First-principles data

According to r2SCAN, Ti2Nb2CN3 (1 1 0) (P4/mmm, #123) (8.6 Å film) has a surface formation energy of 1.45 J m-2.
According to r2SCAN, Fe3Pt2Ni5 (1 1 0) (P4/mmm, #123) (7.3 Å film) has a surface formation energy of 2.20 J m-2.